Simulation summary

Pt3Al2 in Pnma | PBE | cell volume per atom: 14.9 Å^3/atom